Crystal & Symmetry & System & Theory & Result \\
\hline
monoclinic BiAlSb2O8 & No. 15 & temperature: 300 & Boltzmann equation in PET-MAD, on a structure that the potential relaxed and DFT didn't & share of the lattice thermal conductivity that is tunnelling between modes at 300 K by the Boltzmann equation in a learned potential 5.42 %; share of the heat-carrying phonons' scattering that is by four-phonon collisions at 300 K by the Boltzmann equation in a learned potential 3.6 %; free path beyond which half of the heat is carried at 300 K by the Boltzmann equation in a learned potential 26.8 nm; lattice thermal conductivity along a at 300 K by the Boltzmann equation in a learned potential 5.85 W/(m K); lattice thermal conductivity along b at 300 K by the Boltzmann equation in a learned potential 6.40 W/(m K); lattice thermal conductivity along c at 300 K by the Boltzmann equation in a learned potential 8.89 W/(m K) \\
monoclinic GaAlO3 & - & temperature: 300, grain: 20 & DFT-HSE06 & lattice thermal conductivity along c at 300 K by the Boltzmann equation in HSE06 22.86 W/(m K) \\
cubic Hf2ReAl & No. 225 & - & DFT-r2SCAN & shear modulus 78 GPa; Young's modulus 203 GPa \\
Ba4MgGe2N6 & Fddd & - & r2SCAN with the gap of HSE06, with independent particles & film's extinction coefficient k at 193 nm 1.28; film's refractive index n at 193 nm 2.21 \\
orthorhombic BaAg2GeTe4(001) surface & No. 23 & - & r2SCAN+rVV10 & surface energy 0.4 J/m2 \\
YPd3O4 & Pm-3n & (111) surface & DFT-PBEsol & surface energy 1.2 J/m2 \\
orthorhombic NO2F (nitryl fluoride) & No. 43 & - & r2SCAN+rVV10 & calculated band gap 5.0 eV \\
monoclinic Ag2HgGeTe2S2 & No. 5 & - & G0W0 with spin-orbit coupling & calculated band gap 0.7 eV \\
orthorhombic La2CuSbSe4S & No. 62 & - & derived from perturbation theory for the dielectric response (r2SCAN) & mean Born charge of Sb 5.62 e; largest principal refractive index 3.78 \\
monoclinic Li3ScTiV3Co5Ge5 & No. 8 & - & DFT-HSE06 & calculated least direct gap 1.44 eV \\
zinc blende manganese(II) selenide(211) surface & - & - & DFT-r2SCAN & surface energy 0.7 J/m2 \\
BaCaMgCd6P6 & P312 & - & DFT-r2SCAN & magnetic moment 0.0 μB/atom \\
rhombohedral Mn3Fe3Si2 & No. 160 & - & r2SCAN+DMFT at 600 K with a fixed double counting & resistivity's change with a tenth of the assumed scattering rate 16 %; paramagnet's power factor at 600 K by DMFT 0.5 μW/(cm K²); paramagnet's electronic thermal conductivity at 600 K by DMFT 9.9 W/(m K) \\
orthorhombic NiV2O5 & No. 63 & - & r2SCAN+U & calculated least direct gap 2.12 eV \\
hexagonal RuAs (ruthenium arsenide) & No. 194 & - & DFT-r2SCAN & volume 16 Å³/atom \\
rhombohedral Ba3La2Ge2Se4 & No. 166 & - & r2SCAN+rVV10 & bulk modulus 51 GPa \\
Mn4GaAl5 & C2/m & - & DFT-r2SCAN & magnetic moment 1.1 μB/atom \\
NaCa2GdFe4Ti8O24 & Pmm2 & - & r2SCAN+U, with HSE06's ε∞ & highest vibration at Γ, with the longitudinal shift 803 cm⁻¹; largest principal refractive index 2.44 \\
TiPd3Pt4 & I4/mmm & (114) surface & DFT-r2SCAN & work function 5.2 eV \\
rhombohedral Mg2TiGeO6 & No. 146 & - & DFT-r2SCAN & bulk modulus 183 GPa \\
BaHg2As2 & I41/amd & - & DFT-r2SCAN & calculated least direct gap 0.79 eV \\
triclinic CaMn4O5 & No. 2 & - & r2SCAN+U & density 4.92 g/cm³; energy above competing phases 10 meV/atom \\
tetragonal Ag2BeSiO4 & No. 82 & - & DFT-r2SCAN & shear modulus 45 GPa; Young's modulus 122 GPa \\
rhombohedral Sn6Bi3Sb & No. 160 & - & r2SCAN+rVV10 & magnetic moment 0.0 μB/atom \\
rhombohedral CaBiO3 & No. 146 & - & DFT-r2SCAN & density 6.60 g/cm³; energy above competing phases 20 meV/atom; cohesive energy 4.57 eV/atom \\
tetragonal Cr2MoO6 & No. 136 & - & r2SCAN+U & largest atomic moment 2.36 μB; magnetisation 0.00 T; lead of parallel spins over the best other order -9 meV per magnetic atom \\
rhombohedral La5CuGeS4 & No. 160 & - & DFT-r2SCAN & density 5.86 g/cm³; energy above competing phases 4 meV/atom; cohesive energy 5.55 eV/atom; states at Fermi level 0.48 per eV per atom \\
tetragonal Be2ZnAs2 & No. 115 & - & DFT-r2SCAN & shear modulus 44 GPa; Young's modulus 110 GPa \\
Cs3Bi2NbV2O12 & Cc & (010) surface & DFT-r2SCAN & surface energy 0.3 J/m2 \\
hexagonal ScTe (scandium monotelluride) & No. 194 & - & r2SCAN+rVV10 & formation energy -1.3 eV/atom \\
orthorhombic RbAgCdTe2 & No. 66 & - & HSE06+D3 & magnetic moment 0.0 μB/atom \\
tetragonal Ni5SiTe2 & No. 139 & - & phonons alone in r2SCAN, at 300 K & mean free path of electrons at 300 K in r2SCAN 5.2 nm \\